Simulation summary

formula; space group; method; result
Sm2Mg5Ni2Cd; C2/m; PBEsol; E_form -0.20 eV/atom
TlCu2VS4; P2; r²SCAN; "calculated density 4.41 g/cm3; formation energy with respect to competing phases 0 meV atom⁻¹; crystal binding energy relative to isolated atoms 4.02 eV/atom"